crystal, symmetry, case, functional, remark, result
a single Na adatom on Au(111), -, -, transition-state theory on RPBE with r2SCAN+rVV10's prefactor, "the same calculation in r2SCAN+rVV10 missed its lab check on barriers; only a scale, as the barrier is under 3 kT", k_hop per path along the easiest direction (T = 25 °C) 6.6e+11 s⁻¹; k_hop per path along the easiest direction (T = 100 °C) 7.8e+11 s⁻¹; k_hop per path along the easiest direction (T = 250 °C) 9.3e+11 s⁻¹; k_hop per path along the easiest direction (T = 400 °C) 1e+12 s⁻¹
monoclinic HfO2, P21/c, "Si on Hf's site next to W on Hf's site, charge +1, spin 1/2, about C1 symmetry, nucleus: Si with 4 O at 1.64 to 1.71 Å, part of the defect, 3.82 Å from the atom with the most spin", PBEsol on HSE06 geometries, -, ∫(ρ↑ − ρ↓) dV over the atom's Voronoi cell 0.001 electrons
a-SiO2 (1.4 free OH nm⁻²), -, "etch step (*O)SiF3 + H2O(g) → *OH + SiF3(OH)(g) (H2O breaking the last Si-O back bond; once the site has reacted with 2 HF), at the silicon atom originally bound to fluorine at 1.56, 1.57 and 1.58 Å and to oxygen at 1.59 Å, with the 1.59 Å bond being cleaved, 1.45 nm² slab model", HSE06-D3(BJ)//r2SCAN+rVV10 with a ωB97M-V cluster correction, "r2SCAN+rVV10 missed its lab check on barriers; a higher saddle may lie on the way; one patch of a glass that a learned potential made; one site of one small amorphous model; the surface is metastable, as it has a lower form", E(TS) − E(adsorbed reactants) 1.15 eV; transition-state energy relative to the separated reactants 0.59 eV; activation energy of the reverse reaction starting from the adsorbed products 0.96 eV
CoCl2 on CoSi2(111) with Si termination and an I precoverage of 6.3 per nm², -, supercell area of 1.12 nm², rev-vdW-DF2, the layer rearranges into a lower form than its reference, "shortest interfacial Co–Si bond, adsorbate Co to surface Si 2.26 angstrom; shortest bond from adsorbate Co to surface Co 2.64 angstrom; shortest interfacial Cl–Si bond, adsorbate Cl to surface Si 2.25 angstrom; intramolecular Co–Cl bond length of the adsorbed species 2.38 angstrom"